DFT results

Formula	Case	Functional	Remark	Result
a-Si2N2O	reaction Si-N + CH3OH → Si-OCH3 + H-N of one molecule with one Si-N bond, one typical 1.75 Å Si–N bond, bonded neighbours: 1 O and 3 N for the target Si, 3 Si for the outgoing N, whose back-bonds lie at 87° and 134° to the bond	PBE0-D3(BJ) on r2SCAN+rVV10 geometries	barely checked against measurements; a learned potential made the glass; other bonds change too; probably about 0.2 eV too low, to judge by coupled cluster on molecules; the attacked bond doesn't fully break	energy of the transition state with respect to the separated reactants (free molecule and glass) 2.82 eV
hydrogenated amorphous silicon carbonitride (a-SiCN:H, 21 at.% H, Si46N32C26H28 cell)	reaction Si-H + HCl → Si-Cl + H2 of one molecule with one Si-H bond, at one 1.49 Å bond picked for a low transition state and for a low product, with the attacked Si bonded to 1 H, 2 N and 1 C, and the leaving H to 1 Si	rev-vdW-DF2 on r2SCAN+rVV10 geometries	barely checked against measurements; the glass is a bond-switching model; this glass's gap and easiest reactions may be those of defects; probably about 0.2 eV too low, to judge by coupled cluster on molecules	energy of the transition state with respect to the separated reactants (free molecule and glass) 0.77 eV; reaction barrier measured from the molecule's most stable state beside the bond 0.95 eV